The recoil ejection of Cl from the surface of surface obtained by adding 18.2 Cl atoms per nm² to bare Cu(111) (outermost surface Cl, 2-fold coordinated to Cu, one run after a 4.337 eV kick straight out along the normal, lateral cell area 0.66 nm², 0 K) was studied in r2SCAN molecular dynamics, where its backward pull on the Cl atom 10.64 fs into the trajectory equals 2.03 eV/Å, its backward pull on the Cl atom 23.57 fs into the trajectory equals 2.05 eV/Å, its backward pull on the Cl atom 39.36 fs into the trajectory equals 1.49 eV/Å, its backward pull on the Cl atom 58.95 fs into the trajectory equals 0.80 eV/Å and its backward pull on the Cl atom 78.18 fs into the trajectory equals 0.42 eV/Å.